According to r²SCAN, a Zn atom (bonded to 4 O at 1.92 to 2.10 Å) in InGaZnO₄ in the amorphous phase (quenched sample no. 8, free of defects) (remark: such values missed their lab check; a learned potential made the glass) has a ⁶⁷Zn quadrupolar coupling constant C_Q of 28.0 MHz and an asymmetry parameter η of the electric field gradient tensor of 0.52.